Formula & Space group & Method & Result \\
\hline
CaOs4Al8 & I4/mmm & r²SCAN & mass per unit volume 8.22 g cm⁻³; energy above the convex hull of competing phases 166 meV atom⁻¹; cohesion energy 5.29 eV per atom; electronic density of states at the Fermi level N(EF) 0.51 per eV per atom \\
orthorhombic KB2H7 & #45 & r²SCAN & formation energy per atom -0.3 eV per atom \\
monoclinic Mn2Au & #15 & r²SCAN & mass per unit volume 10.83 g cm⁻³; energy above the convex hull of competing phases 90 meV atom⁻¹; cohesion energy 3.55 eV per atom; electronic density of states at the Fermi level N(EF) 0.35 per eV per atom \\
orthorhombic Sr2GaOsO6 & #65 & r²SCAN & atomic volume 12 Å3/atom \\